Computed values

At the r2SCAN-D4//ωB97X-D3(BJ) level, electron-induced heterolytic cleavage of gas-phase AlS into the Al cation and the S anion (remark: not checked against measurements) shows a thermodynamic energy threshold E_thr at 0 K of 8.43 eV.

According to rev-vdW-DF2, HfNCl adsorbed on Hf/N-terminated HfN(100) (remark: this method missed its lab check) has an energy of formation from Hf(s), HCl(g), NH₃(g) and H₂(g) of -2.45 eV.